DFT results

Hf4FeN2 (space group Cmcm), anion: N by r²SCAN => hydrolysis energy (forming NH3) -2.74 eV per H₂O
Sc2ZrN3 (space group Immm), anion: N by r²SCAN => hydrolysis energy (forming NH3) -1.45 eV per H₂O
Sc5Ti3N8 (space group R-3m), anion: N by r²SCAN => hydrolysis energy (forming NH3) -1.50 eV per H₂O